Simulation summary

compound  space group  case  theory  remark  top zone-centre optical mode [cm^-1]
Ag6 As1 P1 S8  Pm, No. 6  uniaxial [100] strain of -2.4%  GGA-PBEsol  without LO-TO splitting  502